| Compound | Case | Functional | Remark | Result |
|---|---|---|---|---|
| HCl-adsorbed β-Si<sub>3</sub>N<sub>4</sub>(10-10) (4.5 molecules/nm², initially bare) | reaction HCl(g) → HCl(surface, split or whole), 1.32 nm² cell | RPA@PBEsol//r2SCAN+rVV10 | not checked against measurements; a rebuilt layer, which a real surface needn't reach | avg. reaction energy, zero to current coverage -3.69 eV |
| Si(100) slab with Cl surface coverage of 6.8 atoms per square nanometre, built from the bare p(2×2) surface with buckled dimers | reaction HCl(g) → Cl(surface) + 1/2 H2(g), 1.18 nm² cell | r2SCAN+rVV10 | this method missed its lab check on metals | avg. reaction energy, zero to current coverage -1.89 eV |
| initially bare bixbyite In<sub>2</sub>O<sub>3</sub>(111) surface at an adsorbed HBr coverage of 1.7 nm⁻² | reaction HBr(g) → HBr(surface, split or whole), 1.78 nm² cell | HSE06//r2SCAN+rVV10 | not checked against measurements | avg. reaction energy, zero to current coverage -2.54 eV; mean energy of reaction for raising the coverage from 0.6 per nm² to this value -2.47 eV |
| initially clean Ni(100) after adsorption of 12.5 H atoms per nm² | reaction 1/2 H2(g) → H(surface), 0.96 nm² cell | RPBE//r2SCAN+rVV10 | r2SCAN+rVV10 missed its lab check; its electronic state is in doubt | avg. reaction energy, zero to current coverage -0.37 eV; mean energy of reaction for raising the coverage from 8.3 per nm² to this value -0.37 eV |
| OH-covered amorphous HfO<sub>2</sub> (6.7 nm⁻²) at a HF coverage of 1.7 nm⁻² | reaction HF(g) → HF(surface, split or whole), 1.20 nm² cell | HSE06//r2SCAN+rVV10 | not checked against measurements; a rebuilt layer, which a real surface needn't reach; one patch of a glass that a learned potential made | avg. reaction energy, zero to current coverage -1.43 eV; mean energy of reaction for raising the coverage from 0.8 per nm² to this value -1.45 eV |
| initially bare Mo(110), after adsorbing 10.7 Cl per nm² | reaction Cl(g) → Cl(surface), 0.84 nm² cell | rev-vdW-DF2//r2SCAN+rVV10 | r2SCAN+rVV10 missed its lab check | avg. reaction energy, zero to current coverage -3.92 eV |
| initially clean Ir(111) after adsorption of 11.8 S atoms per nm² | reaction 1/2 S2(g) → S(surface), 0.76 nm² cell | rev-vdW-DF2//r2SCAN+rVV10 | r2SCAN+rVV10 missed its lab check; a rebuilt layer, which a real surface needn't reach | avg. reaction energy, zero to current coverage -1.78 eV; mean energy of reaction for raising the coverage from 7.9 per nm² to this value -0.53 eV |
| initially bare CoSi2(111), ending in a Si-Co-Si trilayer, after adsorbing 12.8 H per nm² | reaction H(g) → H(surface), 1.10 nm² cell | RPBE//r2SCAN+rVV10 | not checked against measurements | avg. reaction energy, zero to current coverage -2.49 eV |
| initially bare amorphous Al2O3, after replacing 7.2 O per nm² by 2 Cl each | reaction O(surface) + 2 HCl(g) → 2 Cl(surface) + H2O(g), 1.11 nm² cell | RPA@PBEsol//r2SCAN+rVV10 | not checked against measurements; a rebuilt layer, which a real surface needn't reach; one patch of a glass that a learned potential made | avg. reaction energy, zero to current coverage -0.45 eV |
| initially bare Ge(100), with buckled dimers (p(2×2)), after adsorbing 7.8 Br per nm² | reaction Br(g) → Br(surface), 1.28 nm² cell | RPBE//r2SCAN+rVV10 | r2SCAN+rVV10 missed its lab check on metals; a rebuilt layer, which a real surface needn't reach | avg. reaction energy, zero to current coverage -2.27 eV |
| initially bare amorphous InGaZnO4, after replacing 6.0 O per nm² by 2 Cl each | reaction O(surface) + Cl2(g) → 2 Cl(surface) + 1/2 O2(g), 1.16 nm² cell | HSE06//r2SCAN+rVV10 | not checked against measurements; a rebuilt layer, which a real surface needn't reach; one patch of a glass that a learned potential made | avg. reaction energy, zero to current coverage -1.20 eV |
| hydroxylated rutile SnO2(110), with 4.7 terminal OH and 4.7 bridging OH per nm², after replacing 4.7 OH per nm² by F | reaction OH(surface) + 1/2 F2(g) → F(surface) + 1/2 O2(g) + 1/2 H2(g), 1.29 nm² cell | r2SCAN+rVV10 | not checked against measurements; sensitive to the slab's thickness | avg. reaction energy, zero to current coverage -0.56 eV |
| AlN(10-10), with one NH2 on each top Al and one H on each top N, after replacing 1.1 NH2 per nm² by Cl | reaction NH2(surface) + 1/2 Cl2(g) → Cl(surface) + 1/2 N2(g) + H2(g), 0.93 nm² cell | HSE06//r2SCAN+rVV10 | not checked against measurements | avg. reaction energy, zero to current coverage -0.91 eV |
| fluorinated wurtzite ZnO(0001), with 5.6 bridging F per nm², after replacing 1.8 O per nm² by 2 F each | reaction O(surface) + 2 HF(g) → 2 F(surface) + H2O(g), 1.08 nm² cell | RPBE//r2SCAN+rVV10 | not checked against measurements; a rebuilt layer, which a real surface needn't reach; the polar slab has an unscreened field | avg. reaction energy, zero to current coverage -1.30 eV; mean energy of reaction for raising the coverage from 0.9 per nm² to this value -1.24 eV |
| rearranged form of bare C54-TiSi2(001), after adsorbing 3.8 H per nm² | reaction H(g) → H(surface), 1.57 nm² cell | r2SCAN+rVV10 | not checked against measurements | avg. reaction energy, zero to current coverage -2.55 eV |
| reconstructed fluorinated rutile TiO<sub>2</sub>(110) surface with terminal and bridging F, after adsorption of 1.7 HF/nm² | reaction HF(g) → HF(surface, split or whole), 1.15 nm² cell | r2SCAN+rVV10 | not checked against measurements; a rebuilt layer, which a real surface needn't reach; sensitive to the slab's thickness | avg. reaction energy, zero to current coverage -0.96 eV; mean energy of reaction for raising the coverage from 0.9 per nm² to this value -0.85 eV |